[harmonic transition-state theory on optB88-vdW//rev-vdW-DF2] the reaction Ru(dmbd)(CO)3* + O* → Ru(dmbd)(CO)2* + CO2* on Ru(10-15), dmbd: 2,3-dimethylbutadiene (remark: the same calculation in rev-vdW-DF2 missed its lab check on barriers; a bond is so stretched that an adsorbate may be little more than its pieces; the barrier may be far too high, as the path may not begin at the reactant's lowest pose; only an estimate, as no saddle converged): log10 of the reverse reaction rate per site in s⁻¹ at unit coverages and 300 °C = 0.6
[LAK on r2SCAN geometries] amorphous In-Ga-Zn oxide (In:Ga:Zn = 4:1:1), O atom (bonded to 2 In and 1 Ga; 2.68 Å from the defect) at interstitial H (charge -1; as H on metal; nearest metals Ga at 1.6 Å, Zn at 1.8 Å, In at 2.5 Å, Zn at 2.7 Å and Ga at 3.1 Å) (remark: such values missed their lab check; a learned potential made the glass; usually not the lowest form at this charge; includes a lasting rearrangement of the glass): ¹⁷O quadrupolar coupling constant C_Q = 5.27 MHz
[DD-PBE0 on HSE06 geometries] ZB gallium(III) arsenide, complex formed by a tin atom occupying a gallium lattice site and an arsenic-on-gallium antisite defect, charge 0, spin 1/2, about Cs symmetry, nucleus: Sn with 4 As at 2.57 to 2.61 Å, part of the defect, 4.87 Å from the atom with the most spin: integrated spin magnetization in the atom's Voronoi volume = 0.006 electrons
[HSE06 on r2SCAN geometries] amorphous gallium-zinc oxide (1:1 Ga:Zn), O atom (bonded to 2 Ga and 1 Zn; to 2 Ga and 2 Zn without the defect; 3.32 Å from the defect) at interstitial H (charge -1; as H on metal; nearest metals Zn at 1.7 Å, Zn at 1.7 Å, Ga at 3.1 Å, Ga at 3.2 Å and Ga at 3.4 Å) (remark: such values missed their lab check; a learned potential made the glass; usually not the lowest form at this charge): ¹⁷O quadrupolar coupling constant C_Q = 3.64 MHz
[r2SCAN on HSE06 geometries] wurtzite ZnO [P63mc], S on O's site next to a vacancy of O, charge +1, spin 1/2, about Cs symmetry, nucleus: O with 4 Zn at 1.93 to 1.99 Å, 3.49 Å from the atom with the most spin, mean of 2 alike (remark: this charge is never the stable one; in a test radical the isotropic part was over 25% off the all-electron value): ¹⁷O isotropic hyperfine coupling constant = -20.3 MHz, ¹⁷O anisotropic hfi parameter (A∥ − a)/2 = -5.78 MHz
[RPBE ΔSCF on r2SCAN+rVV10 geometries] structurally distorted (100)-oriented cubic TaN with a bare surface, surface Ta atom (bonded to 5 N, and to Cl and Zr of the adsorbate; 0.5 Å below the adsorbate-free surface's top heavy atom; one of 2 alike) beside intact adsorbed ZrCl4, coverage 0.65 per nm² (remark: its lab check passed, but had no case like this; the thin slab distorts; the surface is metastable, as it has a lower form; the slab is probably too thin, so it may be 0.4 eV off; its calibration, in a metal, may not carry over): BE(Ta 4f7/2) relative to the Fermi edge with single-line experimental calibration = 23.72 eV
[r2SCAN] gallium(III) antimonide [F4̄3m], in uniaxial strain normal to (100), lateral lattice held: normal stress σ along the in-plane [010] direction at the highest point of the stress-strain curve (σ > 0 in tension) = 3.35 GPa, in-plane normal stress perpendicular to [010] at maximum stress (tension positive) = 3.35 GPa, shortest interatomic distance d(Ga–Sb) at the highest stress for pairs that were neighbours before straining = 2.98 Å, longest Ga-Sb distance at maximum stress among pairs that are neighbours in the undeformed lattice = 2.98 Å
[r2SCAN ΔSCF on r2SCAN+rVV10 geometries] AlN(0001), with three F for every four top Al atoms, surface Al atom (bonded to 3 N; 1.9 Å below the adsorbate-free surface's top heavy atom) beside intact adsorbed InMe3, coverage 1.00 per nm² (remark: its lab check passed, but had no case like this; the slab has an unscreened polarization field; partly dissociated, with a bond stretched by over 18%; the slab's own field lowers the top's lines by roughly 0.55 eV against the substrate's; its calibration, in a metal, may not carry over; at best metastable, as a reacted form is lower; a bond of the surface opens): Al 2p3/2 core ionization energy (relative to the vacuum level of the surface with no adsorbate, calibrated using one experimental peak) = 80.63 eV
[LAK on r2SCAN geometries] amorphous gallium-zinc oxide (2:1 Ga:Zn), Zn atom (bonded to 4 O; to 5 O without the defect; 3.13 Å from the defect) at an O vacancy with one H 3.0 Å away (charge -1; as H on metal; the missing O was bonded to 2 Ga and 2 Zn; the metals nearest to the vacant site are Ga at 1.1 Å, Ga at 1.7 Å, Zn at 2.5 Å, Ga at 3.2 Å and Zn at 3.4 Å) (remark: such values missed their lab check; a learned potential made the glass; metals trap two of the electrons; includes a lasting rearrangement of the glass): ⁶⁷Zn NMR quadrupolar coupling parameter C_Q = -12.3 MHz
[rev-vdW-DF2] the reaction CH3CH* → CH3C* + H* on Al/Ru-terminated RuAl(110) (remark: not checked against measurements): surface reaction energy ΔE, each adsorbate in its own cell = -0.82 eV
[HSE06 on r2SCAN geometries] boron monoarsenide [F4̄3m], germanium on the boron sublattice at the B-core 90° Shockley partial dislocation, Burgers vector 1/6⟨112⟩, line along ⟨110⟩, glide plane (111), core structure: glide set, with the double-period reconstruction, one defect per 13.5 Å of line (remark: the same calculation in r2SCAN missed its lab check in Si; includes the potential of a charged line, which depends on the cell): segregation energy to the dislocation with EF at VBM + 0.13 eV, sign chosen so that positive means attraction = 1.62 eV, segregation energy to the dislocation with EF at VBM + 0.98 eV, sign chosen so that positive means attraction = 1.62 eV
[HSE06-D3//r2SCAN+rVV10] HNMe2 adsorbed on bare Si(111), with adatoms and rest atoms (2×2), coverage 0.65 per nm², intact (remark: the same calculation in r2SCAN+rVV10 missed its lab check): E_ads (negative for stable adsorption) = -1.46 eV